First-principles data

Crystal	Symmetry	Functional	Result
Li23Sr6	Fm-3m	r²SCAN	first-neighbor distance r(Li–Li) 3.06 Å; first-neighbor distance r(Li–Sr) 3.64 Å
YSc2Cu3	P4/mmm	r²SCAN	first-neighbor distance r(Sc–Cu) 2.77 Å; first-neighbor distance r(Y–Cu) 3.02 Å